Computed values

[HSEsol] L12 TiPd3 in Pm-3m, Cd substituting for Pd, 1 in 24: mean density of states in a window of roughly ±0.4 eV centred on EF = 0.759 states/eV per atom
[DFT (r2SCAN)] Ba2SrAg6 in P-31m: lattice constant a = 8.373 Å, c-axis length = 4.253 Å
[hybrid DFT (HSE06)] trigonal Sr3HfAl2O9 in P-3m1, neutral O vacancy (next to 1 Al and 1 Hf), 45-atom cell: mean density of states in a window of roughly ±0.4 eV centred on EF = 0.313 states/eV per atom
[DFT-PBEsol] GdNiPd3In in R3m: theoretical density = 10.74 g/cc, mean nearest-neighbour (NN) spacing = 2.690 Å, lattice constant a = 5.316 Å, c-axis length = 12.32 Å, mean interatomic distance between nickel and its 6 nearest neighbouring atoms = 2.564 Å, mean interatomic distance between palladium and its 6 nearest neighbouring atoms = 2.626 Å
[PET-OMat-S (machine-learned potential)] 2H-GaP, Pd incorporated on the Ga sublattice, 1 in 18: substitution energy = 1.73 eV
[r2SCAN+D3(BJ)-ATM] Cd5ZnSe4Te2 in Cm, neutral Cd vacancy (site 4 of 5), 36-atom cell, from the pure elements: energy of formation = 3.43 eV
[DFT-PBEsol] Ba5SnS6 in C2/m, (010) surface, 19.9 Å film: E_vac − E_VBM = 3.09 eV
[hybrid DFT (HSE06)] Ga2AlB2P5 in Cm, Cd substituting for Ga (site 2 of 2), 1 in 10: calculated maximum gap around the Fermi energy = 1.163 eV, calculated energy separation between the highest filled and lowest empty states = 0.000 eV
[optB88-vdW] tetragonal La2AgZn4Ge3 in P-4m2, neutral Zn vacancy (site 1 of 3), 30-atom cell: mean density of states in a window of roughly ±0.4 eV centred on EF = 0.347 states/eV per atom
[HISS] LiInI4O12, Ge incorporated on the I sublattice (site 2 of 2) in a sheet, 1 in 8 (remark: doubtful): CBM depth below vacuum = 5.94 eV
[DFT (LDA)] rhombohedral Ag4Sn3Se8 in R-3m, neutral Se-on-Sn antisite defect, 30-atom cell: mean density of states in a window of roughly ±0.4 eV centred on EF = 0.338 states/eV per atom
[DFT-PBEsol] tetragonal Ta2V2GeSi in P4mm, In incorporated on the Ge sublattice, 1 in 4: mean density of states in a window of roughly ±0.4 eV centred on EF = 0.534 states/eV per atom